formula & space group & method & average of the 16 shortest interatomic distances from the Ca site [Å] \\
\hline
Ca2In3Sn & Cm & r²SCAN & 3.678 \\